Simulation summary

K2OsH5Br (I4mm, tetragonal) | RPBE (remark: not the ground state) | formation energy from the elements: -0.28 eV atom⁻¹
Hf2CrN3 (P-3m1, trigonal) | PET-OMat-S (machine-learned potential) (remark: not the ground state) | bulk elastic modulus: 248 GPa